lanthanum lutetium iodide LaLuI<sub>6</sub> [R3, #146] | HSE06 | net spin moment: 0.00 μB/atom
Ba<sub>2</sub>Nb<sub>2</sub>O<sub>5</sub>N [Pm, #6] | r²SCAN | surface energy γ of the lowest-energy face in its most stable termination: 0.48 J/m²
Nd<sub>3</sub>SbSe<sub>3</sub> [R3c, #161], elements: metals | r²SCAN | lowest E<sub>f</sub> (antisite pair): 6.04 eV
mercury zinc beryllium telluride HgZnBeTe<sub>3</sub> [C222<sub>1</sub>, #20] | r2SCAN+rVV10 | E<sub>b</sub> (hydrogenic donor): 17.3 meV | donor Bohr radius: 31.8 Å | static relative permittivity ε<sub>r</sub> screening a point charge: 13.0
tantalum niobium carbide TaNbC<sub>2</sub> [P-6m2, #187] | r²SCAN | volume per atom: 11.2 Å³/atom
MgAl2O4 [Cmcm], N on O's site | r2SCAN, against HSE06's band edges | donor ionisation energy (E<sub>C</sub> − E<sub>D</sub>): 6.74 eV | depth of the deepest energy level introduced by nitrogen: 2.43 eV | acceptor level above the VBM: 2.43 eV
W2Ir7Tl [I4/mmm] | r²SCAN | theoretical energy band gap: 0.00 eV
magnesium iron oxide Mg<sub>7</sub>Fe<sub>2</sub>O<sub>9</sub> [Fm-3m, #225] | r2SCAN+U | ρ: 4.13 g/cm3 | decomposition energy ΔE<sub>d</sub> (compound minus competing phases): 13 meV atom⁻¹